Computed values

Formula & Symmetry & Functional & Calculated lowest direct bandgap [eV] & experiment \\
\hline
Mg2Si & Fm-3m & HSE06+D3(BJ) & 2.580 & smallest direct gap = 2.1 eV (fluorite, Γ15 to Γ1 transition, from optical spectra) \\